Calculated properties

| crystal | symmetry | system | functional | remark | magnetization M [Bohr magnetons per atom] | experiment |
|---|---|---|---|---|---|---|
| Au₃CoSn₃ | R3̄, No. 148 | - | r²SCAN | - | 0.22 | - |
| L12 AlCo₃ | - | spins parallel | PBEsol | - | 0.94 | - |
| Ta₃VS₆Se₂ | P3m1, No. 156 | - | r²SCAN | doubtful: a missing or small moment may come from starting with too little spin, or none | 0.08 | - |
| SnMn₂SeS₂ | C2/m, No. 12 | - | HSE06 | not the ground state | 1.09 | - |
| UGa₃ | P4/mmm, No. 123 | - | HSE06 | not the ground state | 0.00 | - |
| Ni₇Cu₂ | P3̄1m, No. 162 | at 12 GPa | PBEsol | - | 0.38 | - |
| Sr₂IrO₄ (distrontium iridium tetroxide) | P4/mmm, No. 123 | -2% biaxial strain in the (100) plane | r²SCAN | - | 0.00 | unstrained Sr2IrO4 (I41/acd): saturation moment per atom 0.02 μB (weak ferromagnetic moment from spin canting, approximate) |
| Zr₅Ti₃Co₂Ag₆ | I4mm, No. 107 | at 5 GPa | r²SCAN | doubtful | 0.31 | - |
| CuZrF₆ (copper(II) hexafluorozirconate) | P3̄, No. 147 | - | r²SCAN+D3(BJ) | - | 0.12 | - |
| MoBiF6 | R-3 | - | PBEsol | - | 0.38 | - |
| MnBiO₄ | I4₁/amd, No. 141 | spins up-down-up-down | PBEsol | - | 0.00 | - |
| Mo₂Ag₃Co₃ | Amm2, No. 38 | - | TM | - | 0.34 | - |
| YFe₄Cu₃O₁₂ | Im3̄, No. 204 | spins up-up-down-down | mBEEF | - | 0.00 | - |
| MnCo₂Al₄ | R3̄m, No. 166 | - | r²SCAN | - | 0.48 | - |
| Li₂YbGdF₈ | I4̄, No. 82 | - | HSE06 | 4f moments left out | 0.58 | - |
| Ga₂CrTeO₈ | Cmmm, No. 65 | - | HSE06 | - | 0.17 | - |
| MnFeB₈ | P2/m, No. 10 | - | HSE06 | - | 0.07 | - |
| CrCu₇ | Fm3̄m, No. 225 | - | PBEsol | - | 0.51 | - |
| CoCu | P3̄m1, No. 164 | at 10 GPa | r²SCAN | - | 0.88 | - |
| ZnVAlO₄ | Imma, No. 74 | spins ferromagnetic | r²SCAN | - | 0.29 | - |
| MnFe4Co4Ni | P4mm | +1.5% uniaxial strain along [110] | GAM | - | 2.12 | - |
| YV₂O₆ | P3̄1m, No. 162 | - | PBEsol | - | 0.11 | - |
| Cu4MnTe3Se | Cm | - | PBEsol | - | 0.34 | - |
| Zr₅CrN₆ | C2/m, No. 12 | - | optB86b-vdW | not the ground state | 0.22 | - |